DFT results

Ca2Nd2FeNb3O14 (P2/c), interstitial F by r2SCAN+U (remark: with one O atom pushed out of its site, with the framework broken) → binding energy (BE) of one additional F atom 0.83 eV
orthorhombic AlBa₄Si₃ (Pmm2), F interstitial by r2SCAN → binding energy (BE) of one additional F atom 5.50 eV, V(host + one F atom) − V(host) 13.7 Å³, ΔM_tot of the cell on adding one F atom 0.26 Bohr magnetons
fluorite-type CoSi2 (Fm-3m), interstitial F by r2SCAN (remark: with the framework broken) → binding energy (BE) of one additional F atom -0.37 eV
Mg3Si2 (P4/mbm), interstitial F by r2SCAN → binding energy (BE) of one additional F atom 4.68 eV, V(host + one F atom) − V(host) 4.9 Å³, ΔM_tot of the cell on adding one F atom 0.00 Bohr magnetons
ScTi2N (Cmmm), interstitial F by r2SCAN → binding energy (BE) of one additional F atom 4.40 eV, V(host + one F atom) − V(host) 4.5 Å³, ΔM_tot of the cell on adding one F atom 0.00 Bohr magnetons
hexagonal AlTa₄C₃ (P6₃/mmc), F interstitial by r2SCAN → binding energy (BE) of one additional F atom 2.39 eV, V(host + one F atom) − V(host) 5.6 Å³, ΔM_tot of the cell on adding one F atom 0.00 Bohr magnetons
tetragonal AlGa₂Ti₄Ge₅ (I4̄m2), F interstitial by PBEsol → binding energy (BE) of one additional F atom 1.51 eV, V(host + one F atom) − V(host) 13.8 Å³, ΔM_tot of the cell on adding one F atom 0.00 Bohr magnetons
rhombohedral Zn₇Mg₆ (R3̄m), F interstitial by r2SCAN → binding energy (BE) of one additional F atom 4.40 eV, V(host + one F atom) − V(host) 7.8 Å³, ΔM_tot of the cell on adding one F atom 0.00 Bohr magnetons
tetragonal Cu₄Ge (I4/m), F interstitial by r2SCAN → binding energy (BE) of one additional F atom 0.74 eV, V(host + one F atom) − V(host) 16.1 Å³, ΔM_tot of the cell on adding one F atom 0.00 Bohr magnetons
PdAs2O6 (P-31m), interstitial F by r2SCAN → binding energy (BE) of one additional F atom -2.03 eV, V(host + one F atom) − V(host) 10.9 Å³, ΔM_tot of the cell on adding one F atom 1 Bohr magnetons
orthorhombic Ga₃Ca₂ (Fdd2), F interstitial by BEEF-vdW → binding energy (BE) of one additional F atom 4.30 eV, V(host + one F atom) − V(host) 13.8 Å³, ΔM_tot of the cell on adding one F atom 0.00 Bohr magnetons
monoclinic Ni₃Fe₇ (C2/m), F interstitial by r2SCAN → binding energy (BE) of one additional F atom -0.18 eV, V(host + one F atom) − V(host) 14.8 Å³, ΔM_tot of the cell on adding one F atom 0.17 Bohr magnetons
tetragonal Sc₅SiS₄ (I4/m), F interstitial by r2SCAN → binding energy (BE) of one additional F atom 2.87 eV, V(host + one F atom) − V(host) 13.3 Å³, ΔM_tot of the cell on adding one F atom 0.00 Bohr magnetons
rhombohedral Mn₃C₂ (R3̄c), F interstitial by r2SCAN (remark: with a doubt in its output) → binding energy (BE) of one additional F atom 0.41 eV
orthorhombic Ti₄ZrN₆ (Cmcm), F interstitial by r2SCAN → binding energy (BE) of one additional F atom -0.17 eV, V(host + one F atom) − V(host) 22.2 Å³, ΔM_tot of the cell on adding one F atom 0.00 Bohr magnetons
tetragonal TaHfN (P4/nmm), F interstitial by PBEsol → binding energy (BE) of one additional F atom 0.43 eV, V(host + one F atom) − V(host) 6.1 Å³, ΔM_tot of the cell on adding one F atom 0.00 Bohr magnetons
HfTaN2 (Pbcm), interstitial F by r2SCAN → binding energy (BE) of one additional F atom 0.37 eV, V(host + one F atom) − V(host) 10.9 Å³, ΔM_tot of the cell on adding one F atom 0.00 Bohr magnetons
orthorhombic Ni₃Co₇ (Amm2), F interstitial by r2SCAN → binding energy (BE) of one additional F atom -0.66 eV, V(host + one F atom) − V(host) 13.9 Å³, ΔM_tot of the cell on adding one F atom 0.96 Bohr magnetons
CoB (Pnma), interstitial F by r2SCAN → binding energy (BE) of one additional F atom -4.10 eV, V(host + one F atom) − V(host) 16.0 Å³, ΔM_tot of the cell on adding one F atom 1.69 Bohr magnetons
MoZn7 (Fm-3m), interstitial F by r2SCAN (remark: with one Zn atom pushed out of its site, with the framework broken) → binding energy (BE) of one additional F atom 1.95 eV
monoclinic Mg₃Te₂Se (Cc), F interstitial by r2SCAN+rVV10 → binding energy (BE) of one additional F atom 3.14 eV, V(host + one F atom) − V(host) -0.1 Å³, ΔM_tot of the cell on adding one F atom 1 Bohr magnetons
tetragonal TaTi₄N₄ (I4/m), F interstitial by r2SCAN (remark: with one N atom pushed out of its site, with the framework broken) → binding energy (BE) of one additional F atom 2.37 eV
rhombohedral CoFe₆Mn (R3̄m), F interstitial by r2SCAN (remark: with a doubt in its output) → binding energy (BE) of one additional F atom 0.36 eV
tetragonal Sn₁₅Pr₄Sr (P4/mmm), F interstitial by r2SCAN (remark: sensitive to the k-mesh) → binding energy (BE) of one additional F atom 3.41 eV
rhombohedral NiSi₆₄ (R3̄m), F interstitial by r2SCAN (remark: may include the filling of a band, with the framework broken) → binding energy (BE) of one additional F atom 1.67 eV
tetragonal AgCu₃ (P4/nmm), F interstitial by r2SCAN (remark: for that concentration alone, with the framework broken) → binding energy (BE) of one additional F atom 1.18 eV
orthorhombic TiGd₂O₅, F interstitial by r2SCAN → binding energy (BE) of one additional F atom 1.37 eV, V(host + one F atom) − V(host) 1.5 Å³, ΔM_tot of the cell on adding one F atom 0.99 Bohr magnetons
monoclinic Nb₁₀C₇ (C2/m), F interstitial by r2SCAN → binding energy (BE) of one additional F atom 2.59 eV, V(host + one F atom) − V(host) 4.5 Å³, ΔM_tot of the cell on adding one F atom 0.00 Bohr magnetons
orthorhombic Sn₂Ga₂Ca₃ (Immm), F interstitial by r2SCAN → binding energy (BE) of one additional F atom 4.95 eV, V(host + one F atom) − V(host) 4.9 Å³, ΔM_tot of the cell on adding one F atom 0.00 Bohr magnetons
tetragonal Cu₄ZrGdSi₄ (P4/mmm), F interstitial by r2SCAN (remark: with the framework broken) → binding energy (BE) of one additional F atom 0.82 eV
tetragonal PdNi₂Nb₈Sb₄ (I4̄2m), F interstitial by PBEsol → binding energy (BE) of one additional F atom 1.89 eV, V(host + one F atom) − V(host) 10.4 Å³, ΔM_tot of the cell on adding one F atom 0.00 Bohr magnetons
cubic GaVNi₂ (Fm3̄m), F interstitial by r2SCAN (remark: with the framework broken) → binding energy (BE) of one additional F atom 0.39 eV